Simulation summary

Formula	Space group	Functional	Result
VMnFe2	P4/mmm	r²SCAN	V magnetic moment -1.72 Bohr magnetons; Mn magnetic moment 2.84 Bohr magnetons; Fe magnetic moment 2.33 Bohr magnetons
FePt₂Zn	I4/mmm	r²SCAN	Fe magnetic moment 3.44 Bohr magnetons; Pt magnetic moment 0.31 Bohr magnetons
Co2Pt	Cmcm	r²SCAN	Co magnetic moment 2.07 Bohr magnetons; Pt magnetic moment 0.38 Bohr magnetons
Na₃Mn₂Br₈	C2/m	r²SCAN+U+rVV10	Mn magnetic moment 4.31 Bohr magnetons
CsAmNb₂O₇	Pmc2₁	r²SCAN	Am magnetic moment 5.41 Bohr magnetons
Na₂MgUTe₄	P2/m	r²SCAN+rVV10	U magnetic moment 2.21 Bohr magnetons
W₂MoMnB₄	Pmm2	r²SCAN	Mo magnetic moment 0.04 Bohr magnetons; Mn magnetic moment 2.52 Bohr magnetons
Na4CoTeO6	P2/c	r²SCAN+U	Co magnetic moment 2.61 Bohr magnetons
TlPuCl5	C2/c	r²SCAN+rVV10	Pu magnetic moment 3.83 Bohr magnetons
YCo₄Sb₂	P4₂/mnm	r²SCAN	Co magnetic moment 1.69 Bohr magnetons
La2Sc4Sn3O2	I4/mmm	r²SCAN	La magnetic moment 0.12 Bohr magnetons; Sc magnetic moment 0.07 Bohr magnetons
Fr2NpF6	P-3m1	r²SCAN+U	Np magnetic moment 2.58 Bohr magnetons
K₄CeY₃Te₈	R3̄m	r²SCAN+rVV10	Ce magnetic moment 1.04 Bohr magnetons
Ba₄Cu	Cmce	r²SCAN+rVV10	Cu magnetic moment 0.07 Bohr magnetons
LiSrTiF₆	Cc	r²SCAN+U	Ti magnetic moment 0.71 Bohr magnetons
CdIn₂UCl₈	P2/m	r²SCAN+U	U magnetic moment 1.88 Bohr magnetons
SrCuVSe₃	P2₁/m	r²SCAN	Cu magnetic moment -0.09 Bohr magnetons; V magnetic moment 2.05 Bohr magnetons
KCeCr₂O₈	P3̄m1	r²SCAN+U	Ce magnetic moment 0.94 Bohr magnetons
Y₆FeGe₂	P6̄2m	r²SCAN	Fe magnetic moment -2.84 Bohr magnetons
Hf₂ZrCo₃	Cmmm	r²SCAN	Hf magnetic moment -0.19 Bohr magnetons; Zr magnetic moment -0.20 Bohr magnetons
K4Ce3HfSe8	R-3m	r²SCAN+rVV10	Ce magnetic moment 1.07 Bohr magnetons; Hf magnetic moment 0.20 Bohr magnetons
Sc₅CoRu₄	P4/mmm	r²SCAN	Co magnetic moment 1.21 Bohr magnetons
Na4CeNp3Te8	R-3m	r²SCAN+rVV10	Ce magnetic moment 1.04 Bohr magnetons; Np magnetic moment 3.85 Bohr magnetons
Ni₂PuO₆	Pnnm	r²SCAN+U	Ni magnetic moment 1.41 Bohr magnetons; Pu magnetic moment 1.51 Bohr magnetons